First-principles data

| Compound | Symmetry | Theory | Mean atomic volume [Å³ per atom] |
|---|---|---|---|
| In3Sn2Te6 | R-3m | r2SCAN+rVV10 | 31 |
| PtNiSiP2Se | Pca21 | r2SCAN+rVV10 | 15 |